First-principles data

* decomposition step of surface-bound cyclic CCHCHCHCH to cyclic CCCHCHCH plus adsorbed H on Al/Ni-terminated NiAl(110): optB88-vdW//rev-vdW-DF2 (remark: the same calculation in rev-vdW-DF2 missed its lab check) transition-state energy relative to the adsorbed reactant 0.69 eV
* surface decomposition of SiH₂I₂* to SiH₂I* + I* on the Si termination of tetragonal-phase WSi₂(112): rev-vdW-DF2 (remark: this method missed its lab check) transition-state energy relative to the adsorbed reactant 0.16 eV, E_TS relative to the gas-phase reactant -0.47 eV
* splitting of chemisorbed SiHCl₂ into adsorbed SiCl₂ and a hydrogen adatom on Si-terminated CoSi₂(111): optB88-vdW//rev-vdW-DF2 (remark: the same calculation in rev-vdW-DF2 missed its lab check) transition-state energy relative to the adsorbed reactant 0.40 eV
* splitting of SiH₂N(CH₃)₂* into N(CH₃)₂* and SiH₂* on the Mo₅Si₃(110) surface with silicon as the outermost layer: r²SCAN+rVV10//rev-vdW-DF2 (remark: the same calculation in rev-vdW-DF2 missed its lab check) transition-state energy relative to the adsorbed reactant 0.99 eV
* the reaction CHCHCHCHCHO* → CHCHCCHCHO* + H* on Ru(0001): rev-vdW-DF2 (remark: this method missed its lab check) transition-state energy relative to the adsorbed reactant 0.26 eV
* the reaction Si(CH3)2(OH)* → Si(CH3)(OH)* + CH3* on W(110): r²SCAN+rVV10//rev-vdW-DF2 (remark: the same calculation in rev-vdW-DF2 missed its lab check) transition-state energy relative to the adsorbed reactant 0.58 eV
* splitting of Al(CH₃)₂ClF* into Al(CH₃)ClF* and CH₃* on the Al₃Ti(110) surface with aluminum as the outermost layer: rev-vdW-DF2 (remark: this method missed its lab check) transition-state energy relative to the adsorbed reactant 0.88 eV
* the reaction chain-C6* → CCCC* + C2* on Al/Sc-terminated Al3Sc(111), chain-C6: a chain of bare carbon atoms: optB88-vdW//rev-vdW-DF2 (remark: the same calculation in rev-vdW-DF2 missed its lab check) transition-state energy relative to the adsorbed reactant 1.20 eV
* the reaction Ta(CH3C(CH2)(CH3)N)(N(CH3)2)3* → Ta(N(CH3)2)3* + CH3C(CH2)(CH3)N* on Si-terminated TaSi2(10-12): RPBE//rev-vdW-DF2 (remark: the barrier may be far too high, as the path may not begin at the reactant's lowest pose) transition-state energy relative to the adsorbed reactant 2.77 eV
* Al(N(CH₃)₂)Cl* → Al(N(CH₃)₂)* + Cl* on Al-terminated Al₃Ta(110): RPBE//rev-vdW-DF2 (remark: the top lies below the separated reactants or products) transition-state energy relative to the adsorbed reactant 0.72 eV
* reaction Ni(cyclo[CCHCHCHCH])* → Ni* + cyclo[CCHCHCHCH]* on Ni-terminated δ-Ni2Si(100) (axes b < a < c): optB88-vdW//rev-vdW-DF2 (remark: the same calculation in rev-vdW-DF2 missed its lab check; the saddle has no imaginary mode on a rigid slab) transition-state energy relative to the adsorbed reactant 0.64 eV
* reaction NH₂* → NH* + H* on Rh(111) precovered with 6.0 NH per nm², lateral cell area: 1.01 nm²: r²SCAN+rVV10//rev-vdW-DF2 (remark: the same calculation in rev-vdW-DF2 missed its lab check on clean surfaces' barriers; the slab's lower magnetic state isn't used) transition-state energy relative to the adsorbed reactant 1.36 eV, reverse reaction barrier with respect to separately adsorbed products 1.37 eV, coverage-induced shift of the transition-state energy from its clean-surface value, both relative to the gas phase 0.89 eV
* reaction HiPr-amd* → iPr-amd* + H* on Al/Co-terminated CoAl(110), HiPr-amd: N,N'-diisopropylacetamidine, iPr-amd: N,N'-diisopropylacetamidinate: rev-vdW-DF2 (remark: this method missed its lab check; the program warned about an electronic state) transition-state energy relative to the adsorbed reactant 0.66 eV
* splitting of Mo(C₆H₆)(CO)₃* into co-products Mo(CO)₃* and C₆H₆* on the (110) face of molybdenum: optB88-vdW//rev-vdW-DF2 (remark: the same calculation in rev-vdW-DF2 missed its lab check; it probably has a faster way to split; only an estimate, as no saddle converged) transition-state energy relative to the adsorbed reactant 1.02 eV, E_TS relative to the gas-phase reactant -4.04 eV
* the reaction CHOH* → CH* + OH* on Ir(211): r²SCAN+rVV10//rev-vdW-DF2 (remark: the same calculation in rev-vdW-DF2 missed its lab check) transition-state energy relative to the adsorbed reactant 0.82 eV
* the reaction SiCl2F2* → SiClF2* + Cl* on Co/Si-terminated CoSi(100): rev-vdW-DF2 (remark: this method missed its lab check; an adsorbed state has a lower form, perhaps behind a barrier; DFT didn't follow the whole path) transition-state energy relative to the adsorbed reactant 0.30 eV
* elementary step CH₂NCH₂* → CH₂N* + CH₂* on Si-terminated PtSi(011) (b < a < c setting): RPBE//rev-vdW-DF2 transition-state energy relative to the adsorbed reactant 0.88 eV
* reaction Cu(dmap)2* → Cu(CH3N(CH3)CH2C(CH3)O)(dmap)* + H* on Al-terminated θ-CuAl2(001) precovered with 1.1 dmap per nm², 1.83 nm² cell, dmap: 1-dimethylamino-2-propoxide: r²SCAN+rVV10//rev-vdW-DF2 (remark: the same calculation in rev-vdW-DF2 missed its lab check on clean surfaces' barriers; the surface itself rearranges) transition-state energy relative to the adsorbed reactant 1.59 eV, E_TS relative to the gas-phase reactant -2.70 eV
* surface decomposition of (CH₃)₃CNH* to (CH₃)₃CN* + H* on the Si termination of tetragonal-phase MoSi₂(112): RPBE//rev-vdW-DF2 transition-state energy relative to the adsorbed reactant 1.88 eV
* reaction Ru(Me-amd)2(CO)* → Ru(Me-amd)2* + CO* on Al-terminated RuAl(100), Me-amd: N,N'-dimethylacetamidinate: r²SCAN+rVV10//rev-vdW-DF2 (remark: the same calculation in rev-vdW-DF2 missed its lab check) transition-state energy relative to the adsorbed reactant 2.06 eV
* the reaction SiBr2Cl2* → SiBrCl2* + Br* on Si-terminated C54-TiSi2(111): r²SCAN+rVV10//rev-vdW-DF2 (remark: the same calculation in rev-vdW-DF2 missed its lab check) transition-state energy relative to the adsorbed reactant 0.53 eV, E_TS relative to the gas-phase reactant 0.08 eV
* the reaction MoOI3* → MoOI2* + I* on Si-terminated Mo3Si(110): optB88-vdW//rev-vdW-DF2 (remark: the same calculation in rev-vdW-DF2 missed its lab check) transition-state energy relative to the adsorbed reactant 0.19 eV
* decomposition CH₂N* → CH₂* + N* over Al-terminated γ-TiAl(110): r²SCAN+rVV10//rev-vdW-DF2 (remark: the same calculation in rev-vdW-DF2 missed its lab check; the slab's lower magnetic state isn't used) transition-state energy relative to the adsorbed reactant 1.29 eV
* SiH₃OC(CH₃)(CHC(CH₃)(O))* → SiH₂OC(CH₃)(CHC(CH₃)(O))* + H* on Ni/Si-terminated NiSi(111): RPBE//rev-vdW-DF2 (remark: a lower, chelated state may have been missed; the barrier may be too low, as DFT didn't follow the whole path) transition-state energy relative to the adsorbed reactant 0.27 eV
* elementary step Al(C₂H₅)Cl₂* → Al(C₂H₅)Cl* + Cl* at the Al/Rh-terminated (110) surface of RhAl: optB88-vdW//rev-vdW-DF2 (remark: the same calculation in rev-vdW-DF2 missed its lab check) transition-state energy relative to the adsorbed reactant 0.10 eV, E_TS relative to the gas-phase reactant -1.83 eV
* the reaction CNH2* → NH2* + C* on Mo/N-terminated β-Mo2N(001): r²SCAN+rVV10//rev-vdW-DF2 (remark: the same calculation in rev-vdW-DF2 missed its lab check) transition-state energy relative to the adsorbed reactant 0.59 eV
* dissociation of adsorbed CHC(C)NH₂ into adsorbed CC(C)NH₂ and H on Co(0001): optB88-vdW//rev-vdW-DF2 (remark: the same calculation in rev-vdW-DF2 missed its lab check) transition-state energy relative to the adsorbed reactant 0.70 eV
* transfer of one H atom from adsorbed cyclo[C(CHCH₃)CHCHCHCH] to the surface, giving cyclo[C(CHCH₃)CCHCHCH]*, on the silicon-terminated (111) facet of NiSi₂: RPBE//rev-vdW-DF2 transition-state energy relative to the adsorbed reactant 1.70 eV, E_TS relative to the gas-phase reactant 0.82 eV
* CNH(a) → NH(a) + C(a), NbSi₂(101̄2), Si termination: rev-vdW-DF2 (remark: this method missed its lab check) transition-state energy relative to the adsorbed reactant 1.31 eV
* the reaction NiCl* → Ni* + Cl* on Ni(111): rev-vdW-DF2 (remark: this method missed its lab check) transition-state energy relative to the adsorbed reactant 0.23 eV
* decomposition of adsorbed Ta((CH₃)₃CNH)(NH₂) to adsorbed Ta(NH₂) and (CH₃)₃CNH on the nitrogen-terminated (101̄1) surface of ε-TaN: optB88-vdW//rev-vdW-DF2 (remark: the same calculation in rev-vdW-DF2 missed its lab check) transition-state energy relative to the adsorbed reactant 0.67 eV